Relaxed structures from a DFT study of an α-In2Se3-type monolayer of AlInS3 (S-Al-S-In-S from the bottom)

They can include metastable forms, forms that only their symmetry keeps from distorting, and reference structures, such as a clean host or a free molecule. Many lattices were held, and may come from another functional.

A free-standing sheet (1 Al, 1 In and 3 S atoms), relaxed in r2SCAN+rVV10:
5
Lattice="3.2382 -1.8696 0 3.2382 1.8696 0 0 0 21" pbc="T T F"
S 5.181 0 7.744
Al 0.864 0 8.742
S 3.022 0 10.366
In 5.181 0 12.197
S 0.864 0 13.451

A free-standing sheet (1 Al, 1 In and 3 S atoms), relaxed in r2SCAN+rVV10:
5
Lattice="3.2382 -1.8696 0 3.2382 1.8696 0 0 0 21" pbc="T T F"
S 4.749 0.748 7.447
Al 3.67 -1.122 8.485
S 2.59 0.748 9.95
In 2.591 0.748 12.34
S 4.749 0.748 13.565

A free-standing sheet (1 Al, 1 In and 3 S atoms), relaxed in r2SCAN+rVV10:
5
Lattice="3.2382 -1.8696 0 3.2382 1.8696 0 0 0 21" pbc="T T F"
S 0 0 7.536
Al 2.159 0 8.461
S 2.159 0 10.623
In 4.318 0 12.309
S 0 0 13.57

A free-standing sheet (1 Al, 1 In and 3 S atoms), relaxed in r2SCAN+rVV10 with the lattice free:
5
Lattice="3.1437 -1.815 0 3.1437 1.815 0 0 0 21" pbc="T T F"
S 5.03 0 7.682
Al 0.838 0 8.729
S 2.934 0 10.357
In 5.03 0 12.209
S 0.838 0 13.523

A free-standing sheet (1 Al, 1 In and 3 S atoms), relaxed in r2SCAN+rVV10 with the lattice free:
5
Lattice="3.1872 -1.9275 0 3.0935 1.7638 0 0 0 21" pbc="T T F"
S 5.082 -0.23 7.661
Al 0.934 -0.213 8.693
S 2.647 0.18 10.376
In 5.089 -0.084 12.236
S 0.902 -0.036 13.534

A free-standing sheet (1 Al, 1 In and 3 S atoms), relaxed in r2SCAN+rVV10 with the lattice free:
5
Lattice="3.2384 -1.8696 0 3.2384 1.8696 0 0 0 21" pbc="T T F"
S 0.001 0 7.536
Al 2.16 0 8.461
S 2.159 0 10.623
In 4.317 0 12.309
S -0.001 0 13.57

A free-standing sheet (1 Al, 1 In and 3 S atoms), relaxed in r2SCAN+rVV10 with the lattice free:
5
Lattice="3.2382 -1.8696 0 3.2382 1.8696 0 0 0 21" pbc="T T F"
S 2.591 0 7.484
Al 4.749 0 8.407
S 4.749 0 10.568
In 2.591 0 12.257
S 0.432 0 13.517

A free-standing sheet (1 Al, 1 In and 3 S atoms), relaxed in r2SCAN+rVV10 with the lattice free:
5
Lattice="3.1804 -1.8362 0 3.1804 1.8362 0 0 0 21" pbc="T T F"
S 4.665 0.734 7.61
Al 3.604 -1.102 8.673
S 2.544 0.734 10.148
In 2.544 0.734 12.535
S 4.665 0.734 13.801

A free-standing sheet (1 Al, 1 In and 3 S atoms), relaxed in r2SCAN+rVV10 while held at one point of the path of reversal:
5
Lattice="3.2382 -1.8696 0 3.2382 1.8696 0 0 0 21" pbc="T T F"
S 5.181 0 7.743
Al 0.864 0 8.745
S 3.022 0 10.362
In 5.181 0 12.199
S 0.864 0 13.451

A free-standing sheet (1 Al, 1 In and 3 S atoms), relaxed in r2SCAN+rVV10 while held at one point of the path of reversal:
5
Lattice="3.2382 -1.8696 0 3.2382 1.8696 0 0 0 21" pbc="T T F"
S 5.302 0.086 7.582
Al 1.01 0.094 8.564
S 2.541 0.014 10.303
In 5.309 -0.088 12.171
S 0.949 -0.106 13.432

A free-standing sheet (1 Al, 1 In and 3 S atoms), relaxed in r2SCAN:
5
Lattice="3.2506 -1.8768 0 3.2506 1.8768 0 0 0 21" pbc="T T F"
S 5.201 0 7.746
Al 0.867 0 8.739
S 3.034 0 10.365
In 5.201 0 12.201
S 0.867 0 13.448

A free-standing sheet (1 Al, 1 In and 3 S atoms), relaxed in r2SCAN:
5
Lattice="3.2506 -1.8768 0 3.2506 1.8768 0 0 0 21" pbc="T T F"
S 4.767 0.751 7.452
Al 3.684 -1.126 8.484
S 2.6 0.751 9.95
In 2.601 0.751 12.343
S 4.768 0.751 13.561

A free-standing sheet (1 Al, 1 In and 3 S atoms), relaxed in r2SCAN:
5
Lattice="3.2506 -1.8768 0 3.2506 1.8768 0 0 0 21" pbc="T T F"
S 0 0 7.541
Al 2.167 0 8.46
S 2.167 0 10.622
In 4.334 0 12.311
S 0 0 13.565

A free-standing sheet (1 Al, 1 In and 3 S atoms), relaxed in r2SCAN:
5
Lattice="3.2506 -1.8768 0 3.2506 1.8768 0 0 0 21" pbc="T T F"
S 2.601 0 7.489
Al 4.768 0 8.406
S 4.768 0 10.568
In 2.601 0 12.259
S 0.433 0 13.513

A free-standing sheet (1 Al, 1 In and 3 S atoms), relaxed in r2SCAN with the lattice free:
5
Lattice="3.1541 -1.821 0 3.1541 1.821 0 0 0 21" pbc="T T F"
S 5.047 0 7.684
Al 0.841 0 8.725
S 2.944 0 10.357
In 5.047 0 12.213
S 0.841 0 13.521

A free-standing sheet (1 Al, 1 In and 3 S atoms), relaxed in r2SCAN with the lattice free:
5
Lattice="3.2051 -1.9331 0 3.1099 1.7672 0 0 0 21" pbc="T T F"
S 5.119 -0.232 7.66
Al 0.945 -0.214 8.685
S 2.621 0.161 10.376
In 5.135 -0.075 12.244
S 0.916 -0.027 13.535

A free-standing sheet (1 Al, 1 In and 3 S atoms), relaxed in r2SCAN with the lattice free:
5
Lattice="3.2504 -1.8769 0 3.2504 1.8769 0 0 0 21" pbc="T T F"
S 0.001 0 7.541
Al 2.168 0 8.46
S 2.167 0 10.622
In 4.332 0 12.311
S 6.499 0 13.565

A free-standing sheet (1 Al, 1 In and 3 S atoms), relaxed in r2SCAN with the lattice free:
5
Lattice="3.2507 -1.8768 0 3.2507 1.8768 0 0 0 21" pbc="T T F"
S 2.601 0 7.489
Al 4.768 0 8.406
S 4.768 0 10.568
In 2.601 0 12.259
S 0.433 0 13.512

A free-standing sheet (1 Al, 1 In and 3 S atoms), relaxed in r2SCAN with the lattice free:
5
Lattice="3.1933 -1.8437 0 3.1933 1.8437 0 0 0 21" pbc="T T F"
S 4.684 0.737 7.614
Al 3.619 -1.106 8.671
S 2.555 0.737 10.147
In 2.555 0.737 12.538
S 4.684 0.737 13.795

A free-standing sheet (1 Al, 1 In and 3 S atoms), relaxed in r2SCAN while held at one point of the path of reversal:
5
Lattice="3.2506 -1.8768 0 3.2506 1.8768 0 0 0 21" pbc="T T F"
S 5.201 0 7.746
Al 0.867 0 8.741
S 3.034 0 10.363
In 5.201 0 12.202
S 0.867 0 13.448

A free-standing sheet (1 Al, 1 In and 3 S atoms), relaxed in r2SCAN while held at one point of the path of reversal:
5
Lattice="3.2506 -1.8768 0 3.2506 1.8768 0 0 0 21" pbc="T T F"
S 5.348 0.115 7.573
Al 1.04 0.124 8.545
S 2.515 0.024 10.31
In 5.323 -0.118 12.187
S 0.944 -0.145 13.442

A free-standing sheet (1 Al, 1 In and 3 S atoms), relaxed in PBEsol with the lattice free:
5
Lattice="3.231 -1.8654 0 3.231 1.8654 0 0 0 21" pbc="T T F"
S 0 0 7.587
Al 2.154 0 8.534
S 2.154 0 10.705
In 4.308 0 12.371
S 0 0 13.638

A free-standing sheet (1 Al, 1 In and 3 S atoms), relaxed in PBEsol:
5
Lattice="3.231 -1.8654 0 3.231 1.8654 0 0 0 21" pbc="T T F"
S 5.17 0 7.749
Al 0.862 0 8.763
S 3.016 0 10.36
In 5.17 0 12.184
S 0.862 0 13.444

A free-standing sheet (1 Al, 1 In and 3 S atoms), relaxed in PBEsol:
5
Lattice="3.231 -1.8654 0 3.231 1.8654 0 0 0 21" pbc="T T F"
S 3.231 -1.865 7.481
Al 2.154 0 8.428
S 2.154 0 10.599
In 4.308 0 12.264
S 0 0 13.531

A free-standing sheet (1 Al, 1 In and 3 S atoms), relaxed in PBEsol:
5
Lattice="3.231 -1.8654 0 3.231 1.8654 0 0 0 21" pbc="T T F"
S 4.738 0.744 7.448
Al 3.661 -1.122 8.502
S 2.584 0.744 9.937
In 2.587 0.75 12.331
S 4.74 0.75 13.564

A free-standing sheet (1 Al, 1 In and 3 S atoms), relaxed in PBEsol:
5
Lattice="3.231 -1.8654 0 3.231 1.8654 0 0 0 21" pbc="T T F"
S 5.356 0 7.678
Al 1.059 0 8.673
S 2.582 0 10.412
In 5.214 0 12.236
S 0.868 0 13.501

A free-standing sheet (1 Al, 1 In and 3 S atoms), relaxed in PBEsol:
5
Lattice="3.231 -1.8654 0 3.231 1.8654 0 0 0 21" pbc="T T F"
S 2.585 0 7.477
Al 4.739 0 8.421
S 4.739 0 10.592
In 2.585 0 12.258
S 0.431 0 13.525

A free-standing sheet (1 Al, 1 In and 3 S atoms), relaxed in PBEsol with the lattice free:
5
Lattice="3.1339 -1.8094 0 3.1339 1.8094 0 0 0 21" pbc="T T F"
S 5.014 0 7.681
Al 0.836 0 8.746
S 2.925 0 10.353
In 5.014 0 12.199
S 0.836 0 13.521

A free-standing sheet (1 Al, 1 In and 3 S atoms), relaxed in PBEsol with the lattice free:
5
Lattice="3.1752 -1.9082 0 3.0921 1.7629 0 0 0 21" pbc="T T F"
S 5.045 -0.19 7.663
Al 0.898 -0.171 8.714
S 2.665 0.171 10.367
In 5.097 -0.093 12.225
S 0.919 -0.055 13.531

A free-standing sheet (1 Al, 1 In and 3 S atoms), relaxed in PBEsol with the lattice free:
5
Lattice="3.0915 -1.7635 0 3.1754 1.9077 0 0 0 21" pbc="T T F"
S 5.046 0.19 7.663
Al 0.899 0.171 8.714
S 2.664 -0.17 10.367
In 5.096 0.092 12.224
S 0.919 0.054 13.531

A free-standing sheet (1 Al, 1 In and 3 S atoms), relaxed in PBEsol with the lattice free:
5
Lattice="3.1476 -1.8265 0 3.1476 1.8265 0 0 0 21" pbc="T T F"
S 5.097 0 7.66
Al 0.91 0 8.705
S 2.597 0 10.367
In 5.153 0 12.228
S 0.931 0 13.539

A free-standing sheet (1 Al, 1 In and 3 S atoms), relaxed in PBEsol with the lattice free:
5
Lattice="3.2315 -1.8657 0 3.2315 1.8657 0 0 0 21" pbc="T T F"
S 2.585 0 7.477
Al 4.74 0 8.421
S 4.74 0 10.592
In 2.585 0 12.258
S 0.431 0 13.525

A free-standing sheet (1 Al, 1 In and 3 S atoms), relaxed in PBEsol with the lattice free:
5
Lattice="3.1721 -1.8314 0 3.1721 1.8314 0 0 0 21" pbc="T T F"
S 4.652 0.733 7.601
Al 3.595 -1.099 8.681
S 2.538 0.733 10.129
In 2.538 0.733 12.521
S 4.652 0.733 13.795

A free-standing sheet (1 Al, 1 In and 3 S atoms), relaxed in PBEsol while held at one point of the path of reversal:
5
Lattice="3.231 -1.8654 0 3.231 1.8654 0 0 0 21" pbc="T T F"
S 5.17 0 7.751
Al 0.862 0 8.753
S 3.016 0 10.376
In 5.17 0 12.175
S 0.862 0 13.445

A free-standing sheet (1 Al, 1 In and 3 S atoms), relaxed in PBEsol while held at one point of the path of reversal:
5
Lattice="3.231 -1.8654 0 3.231 1.8654 0 0 0 21" pbc="T T F"
S 5.249 0.027 7.609
Al 0.956 0.029 8.611
S 2.604 0.007 10.289
In 5.309 -0.029 12.141
S 0.961 -0.034 13.406

A free-standing sheet (1 Al, 1 In and 3 S atoms), relaxed in LDA with the lattice free:
5
Lattice="3.206 -1.851 0 3.206 1.851 0 0 0 21" pbc="T T F"
S 0 0 7.605
Al 2.137 0 8.546
S 2.137 0 10.706
In 4.275 0 12.358
S 0 0 13.621

A free-standing sheet (1 Al, 1 In and 3 S atoms), relaxed in LDA:
5
Lattice="3.206 -1.851 0 3.206 1.851 0 0 0 21" pbc="T T F"
S 5.13 0 7.766
Al 0.855 0 8.775
S 2.992 0 10.362
In 5.13 0 12.171
S 0.855 0 13.426

A free-standing sheet (1 Al, 1 In and 3 S atoms), relaxed in LDA:
5
Lattice="3.206 -1.851 0 3.206 1.851 0 0 0 21" pbc="T T F"
S 3.206 -1.85 7.498
Al 2.137 0.001 8.439
S 2.138 0 10.6
In 4.275 0 12.251
S 3.206 1.851 13.514

A free-standing sheet (1 Al, 1 In and 3 S atoms), relaxed in LDA:
5
Lattice="3.206 -1.851 0 3.206 1.851 0 0 0 21" pbc="T T F"
S 4.701 0.737 7.467
Al 3.632 -1.115 8.516
S 2.563 0.738 9.94
In 2.567 0.746 12.32
S 4.704 0.745 13.546

A free-standing sheet (1 Al, 1 In and 3 S atoms), relaxed in LDA:
5
Lattice="3.206 -1.851 0 3.206 1.851 0 0 0 21" pbc="T T F"
S 5.283 0 7.706
Al 1.019 0 8.697
S 2.582 0 10.403
In 5.194 0 12.218
S 0.883 0 13.477

A free-standing sheet (1 Al, 1 In and 3 S atoms), relaxed in LDA:
5
Lattice="3.206 -1.851 0 3.206 1.851 0 0 0 21" pbc="T T F"
S 2.565 0 7.494
Al 4.702 0 8.432
S 4.702 0 10.592
In 2.565 0 12.246
S 0.427 0 13.507

A free-standing sheet (1 Al, 1 In and 3 S atoms), relaxed in LDA with the lattice free:
5
Lattice="3.1118 -1.7966 0 3.1118 1.7966 0 0 0 21" pbc="T T F"
S 4.979 0 7.699
Al 0.83 0 8.758
S 2.904 0 10.356
In 4.979 0 12.186
S 0.83 0 13.502

A free-standing sheet (1 Al, 1 In and 3 S atoms), relaxed in LDA with the lattice free:
5
Lattice="3.1482 -1.8965 0 3.0661 1.7526 0 0 0 21" pbc="T T F"
S 5.007 -0.19 7.683
Al 0.897 -0.171 8.728
S 2.663 0.177 10.371
In 5.035 -0.095 12.209
S 0.899 -0.056 13.51

A free-standing sheet (1 Al, 1 In and 3 S atoms), relaxed in LDA with the lattice free:
5
Lattice="3.066 -1.7529 0 3.1489 1.896 0 0 0 21" pbc="T T F"
S 5.007 0.19 7.683
Al 0.897 0.171 8.728
S 2.662 -0.177 10.371
In 5.036 0.094 12.209
S 0.899 0.056 13.51

A free-standing sheet (1 Al, 1 In and 3 S atoms), relaxed in LDA with the lattice free:
5
Lattice="3.1243 -1.8129 0 3.1243 1.8129 0 0 0 21" pbc="T T F"
S 5.053 0 7.681
Al 0.897 0 8.72
S 2.588 0 10.367
In 5.115 0 12.213
S 0.926 0 13.518

A free-standing sheet (1 Al, 1 In and 3 S atoms), relaxed in LDA with the lattice free:
5
Lattice="3.2067 -1.8514 0 3.2067 1.8514 0 0 0 21" pbc="T T F"
S 2.565 0 7.495
Al 4.703 0 8.432
S 4.703 0 10.593
In 2.565 0 12.245
S 0.428 0 13.507

A free-standing sheet (1 Al, 1 In and 3 S atoms), relaxed in LDA with the lattice free:
5
Lattice="3.1471 -1.817 0 3.1471 1.817 0 0 0 21" pbc="T T F"
S 4.616 0.727 7.617
Al 3.567 -1.09 8.694
S 2.518 0.727 10.131
In 2.518 0.727 12.508
S 4.616 0.727 13.777

A free-standing sheet (1 Al, 1 In and 3 S atoms), relaxed in LDA while held at one point of the path of reversal:
5
Lattice="3.206 -1.851 0 3.206 1.851 0 0 0 21" pbc="T T F"
S 5.13 0 7.768
Al 0.855 0 8.765
S 2.992 0 10.377
In 5.13 0 12.163
S 0.855 0 13.427

A free-standing sheet (1 Al, 1 In and 3 S atoms), relaxed in LDA while held at one point of the path of reversal:
5
Lattice="3.206 -1.851 0 3.206 1.851 0 0 0 21" pbc="T T F"
S 5.204 0.023 7.63
Al 0.943 0.025 8.627
S 2.595 0.005 10.29
In 5.266 -0.024 12.125
S 0.953 -0.028 13.385

A free-standing sheet (1 Al, 1 In and 3 S atoms), relaxed in LDA while held at one point of the path of reversal:
5
Lattice="3.206 -1.851 0 3.206 1.851 0 0 0 21" pbc="T T F"
S 5.105 -0.152 7.617
Al 0.833 -0.166 8.61
S 3.188 0.354 10.309
In 5.049 -0.036 12.127
S 0.786 0 13.386

A free-standing sheet (1 Al, 1 In and 3 S atoms), loosely relaxed in r2SCAN+rVV10:
5
Lattice="3.2382 -1.8696 0 3.2382 1.8696 0 0 0 21" pbc="T T F"
S 2.615 -0.003 7.489
Al 4.773 -0.003 8.411
S 4.776 0.005 10.573
In 2.616 0.006 12.263
S 0.458 0.006 13.522
